Calculated properties

Q: What does r²SCAN+rVV10 with HSE06 band edges give for a BiOCl/SnSb2Te4 van der Waals heterostructure?
A: The CBO (BiOCl relative to SnSb2Te4) is -0.253 eV.

Q: What does HSE06 with spin–orbit coupling give for the junction between AlxGa1−xN (x = 0.1875) and InxAl1−xN (x = 0.25), pseudomorphic on GaN(10−10)?
A: The CBO (In0.25Al0.75N relative to Al0.1875Ga0.8125N) is -0.0853 eV, the theoretical bandgap of Al0.1875Ga0.8125N is 3.50 eV and the theoretical bandgap of In0.25Al0.75N is 3.60 eV.

Q: What does r²SCAN+rVV10 give for P-3m1 CaMg2N2(0001) covered by I4/mmm Ca2ZnN2(001)?
A: The work of separation (WoS) is 0.840 J m-2, the shortest interfacial contact distance is 2.18 Å and the interface dipole barrier is -1.09 eV.

Task: estimate the r²SCAN+rVV10 result for Pnma YAlO3(110) covered by P6_3/mmc Co(10-11) (remark: this method failed a lab check: work of separation).
Answer: work of separation (WoS) 1.51 J m-2

Q: What does r²SCAN+rVV10 with HSE06 band edges give for the C2/m Zn2V2O7(111)/R-3m MgCN2(11-20) heterojunction, fit 2?
A: The VBO (Zn2V2O7 relative to MgCN2) is -1.37 eV and the CBO (Zn2V2O7 relative to MgCN2) is -2.94 eV.

Task: estimate the r²SCAN with HSE06 band edges result for PtSi on an InP(100) substrate (remark: this method failed a lab check: a barrier's change between two contacts on one III–V crystal; this method failed a lab check: a barrier's change between two nitrides or other such compounds on Si or Ge).
Answer: barrier height ΦBn 0.441 eV and barrier height ΦBp 0.895 eV

Q: What does r²SCAN+rVV10 with HSE06 band edges give for the Fm-3m Na2Te(110)/P4mm BaTiO3(210) heterojunction, fit 2?
A: The VBO (Na2Te relative to BaTiO3) is 0.823 eV and the CBO (Na2Te relative to BaTiO3) is 0.258 eV.

Task: estimate the r²SCAN+rVV10 result for R-3m Bi2Te3(0001) covered by Cmcm Nb2B3(010) (remark: this method failed a lab check: work of separation).
Answer: work of separation (WoS) 2.16 J m-2

Task: estimate the r²SCAN+rVV10 result for Fm-3m Cu(111) covered by P6/mmm FeSn(10-10), fit 2.
Answer: work of separation (WoS) 2.42 J m-2, shortest interfacial contact distance 2.53 Å and work function difference (FeSn minus Cu) -0.546 eV

Q: What does r²SCAN+rVV10 give for C222_1 BaNb2O6(021) covered by P2_1/m ZrSe3(101)?
A: The work of separation (WoS) is 0.479 J m-2, the shortest interfacial contact distance is 2.12 Å and the interface dipole barrier is 1.77 eV.

Q: What does r²SCAN+rVV10 give for P-6m2 InSe(0001) covered by P6_3/mmc MoTe2(0001)?
A: The work of separation (WoS) is 0.250 J m-2, the shortest interfacial contact distance is 3.74 Å and the interface dipole barrier is -0.0872 eV.

Q: What does r²SCAN+rVV10 give for R-3m Sb(0001) on Pm-3m NiAl(110)?
A: The work of separation (WoS) is 1.04 J m-2, the shortest interfacial contact distance is 2.46 Å and the work function difference (Sb minus NiAl) is -0.641 eV.

Q: What does r²SCAN+rVV10 give for R-3 CrBr3(0001) covered by P-6c2 BaTiSi3O9(0001)?
A: The work of separation (WoS) is 0.236 J m-2, the shortest interfacial contact distance is 3.09 Å and the interface dipole barrier is 0.0298 eV.

Q: What does r²SCAN give for the Al3Sr/amorphous ZrO2 interface (remark: a learned potential made the glass; this method failed a lab check: effective work function on HfO₂)?
A: The effective metal work function is 3.59 eV.

Q: What does r²SCAN+rVV10 give for I4/mcm BaTe2(112) covered by R3m BaTiO3(11-20), fit 2?
A: The work of separation (WoS) is 0.958 J m-2, the shortest interfacial contact distance is 2.49 Å and the interface dipole barrier is -0.175 eV.

Task: estimate the r²SCAN+rVV10 with HSE06 band edges result for the Cc Cu2GeSe3(010)/F-43m CdTe(110) heterojunction.
Answer: VBO (Cu2GeSe3 relative to CdTe) 0.394 eV and CBO (Cu2GeSe3 relative to CdTe) -0.414 eV

Q: What does r²SCAN+rVV10 with HSE06 band edges give for Ibam SiSe2(110) contacted by Pbam Y4C5(100) (remark: this method failed a lab check: a barrier's change between two metals on one substrate)?
A: The barrier height ΦBn is 1.44 eV and the barrier height ΦBp is 1.22 eV.

Q: What does r²SCAN+rVV10 with HSE06 band edges give for a MoxW1−xSe2 (x = 0.25)/PtTe2 van der Waals heterostructure (remark: this method failed a lab check: barrier for holes)?
A: The VBO (PtTe2 relative to Mo0.25W0.75Se2) is 0.801 eV.

Q: What does r²SCAN+rVV10 give for I-42d CuAlS2(110) covered by Pm-3m BaZrO3(110)?
A: The work of separation (WoS) is 1.31 J m-2, the shortest interfacial contact distance is 1.74 Å and the interface dipole barrier is -1.74 eV.

Task: estimate the r²SCAN+rVV10 result for I4_1/amd YSi2(001) covered by P4_2/mnm TaO2(100), fit 2.
Answer: work of separation (WoS) 1.40 J m-2, shortest interfacial contact distance 1.67 Å and work function difference (TaO2 minus YSi2) 0.407 eV

Q: What does r²SCAN+rVV10 give for P-43m Cu3VS4(110) covered by C2/c Y2MoO6(010)?
A: The work of separation (WoS) is 0.901 J m-2, the shortest interfacial contact distance is 1.89 Å and the interface dipole barrier is 0.172 eV.

Task: estimate the r²SCAN+rVV10 result for P6_3/mmc MoS2(0001) covered by Pnnm PtO2(110).
Answer: work of separation (WoS) 0.496 J m-2, shortest interfacial contact distance 2.59 Å and interface dipole barrier 1.62 eV

Task: estimate the r²SCAN+rVV10 with HSE06 band edges result for P-421m BaSe3(100) on P-6m2 InSe(0001).
Answer: VBO (BaSe3 relative to InSe) -0.113 eV and CBO (BaSe3 relative to InSe) 0.643 eV

Q: What does r²SCAN+rVV10 with HSE06 band edges give for the F-43m BAs(100)/Fm-3m CaO(100) heterojunction?
A: The VBO (BAs relative to CaO) is 3.51 eV and the CBO (BAs relative to CaO) is -0.0502 eV.

Task: estimate the r²SCAN+rVV10 result for P6_3/mmc La(0001) covered by Fm-3m Pt(111).
Answer: work of separation (WoS) 4.66 J m-2, shortest interfacial contact distance 2.62 Å and work function difference (Pt minus La) 2.40 eV

Q: What does r²SCAN+rVV10 with HSE06 band edges give for a PbI2/SnS van der Waals heterostructure (remark: this method failed a lab check: barrier for holes)?
A: The VBO (SnS relative to PbI2) is 1.71 eV.

Q: What does r²SCAN+rVV10 give for the Al2O3(0001) (corundum type)/Pd(001) interface?
A: The interface spacing is 1.91 Å.

Q: What does HSE06 with spin–orbit coupling give for the junction between AlP and AlAs, pseudomorphic on AlAs0.25P0.75(001)?
A: The CBO (AlAs relative to AlP) is 0.211 eV, the VBO (AlP relative to AlAs) is -0.613 eV, the theoretical bandgap of AlP is 2.15 eV and the theoretical bandgap of AlAs is 1.75 eV.

Task: estimate the r²SCAN+rVV10 with HSE06 band edges result for the F-43m AlSb(100)/Fm-3m SrSe(100) heterojunction.
Answer: VBO (AlSb relative to SrSe) 1.77 eV and CBO (AlSb relative to SrSe) 0.385 eV

Q: What does r²SCAN+rVV10 give for R-3c Ga2O3(0001) covered by Fm-3m Au(111)?
A: The shortest interfacial contact distance is 2.69 Å and the interface dipole barrier is -0.231 eV.

Task: estimate the r²SCAN+rVV10 with HSE06 band edges result for the C2/c LuNbO4(010)/Fm-3m BaS(100) heterojunction, fit 2.
Answer: VBO (LuNbO4 relative to BaS) -2.81 eV and CBO (LuNbO4 relative to BaS) -0.672 eV

Task: estimate the r²SCAN+rVV10 with HSE06 band edges result for the P4/nmm LaOF(100)/I-42d ZnSiAs2(101) heterojunction.
Answer: VBO (LaOF relative to ZnSiAs2) -2.58 eV and CBO (LaOF relative to ZnSiAs2) 2.12 eV